Calculated properties

At the LDA level, Al4Ag6Y [P-6m2, No. 187] shows a density of states within about 0.4 eV of the Fermi level of 0.343 states/eV per atom.